Ir on C's site in C [Fd-3m] (charge 0, spin 1/2, about C3v symmetry, nucleus: C with 4 C at 1.49 to 1.56 Å, 2.69 Å from the atom with the most spin, mean of 3 alike) was studied in HSE06 hybrid DFT, where its smallest-magnitude principal value of the ¹³C hyperfine tensor equals 12.6 MHz, its principal ¹³C hyperfine coupling constant of intermediate magnitude equals 13.0 MHz, its ¹³C hyperfine tensor eigenvalue with the largest absolute value equals 17.9 MHz and its core-polarization contribution to the ¹³C isotropic hyperfine coupling constant equals -0.83 MHz. Pd at the Si position in 4H-carborundum (4H polytype, charge -2, spin 1, on the hexagonal site of Si, about C3v symmetry, nucleus: C with 4 Si at 1.87 to 1.90 Å, 4.77 Å from the atom with the most spin, mean of 6 alike) was studied in HSE06 hybrid DFT (remark: the ground state is unsure), where its smallest-magnitude principal value of the ¹³C hyperfine tensor equals 6.99 MHz, its principal ¹³C hyperfine coupling constant of intermediate magnitude equals 7.05 MHz, its ¹³C hyperfine tensor eigenvalue with the largest absolute value equals 11.3 MHz and its core-polarization contribution to the ¹³C isotropic hyperfine coupling constant equals -1.34 MHz.